SiH3 adsorbed on O-precovered Ru(10-15) with 8.9 O atoms per nm², 1.35 nm² cell by rev-vdW-DF2 (remark: the layer rearranges into a higher form than its reference, and a lower one may exist; the search may have missed a lower arrangement of the layer) => shortest adsorbate-to-substrate Si–Ru bond distance 2.43 angstrom, shortest adsorbate-to-substrate H–Ru bond distance 1.71 angstrom, length of the longest Si-H bond within the adsorbed species 1.74 angstrom